Calculated properties

Q: What does GGA-PBE give for a GaAl₂P₃(100) slab (space group I4̄m2) (7.8 Å thick)?
A: The mean nearest-neighbour distance is 2.350 Å, the separation of the film's two opposite outermost atomic planes is 6.266 Å and the shortest interatomic contact is 2.334 Å.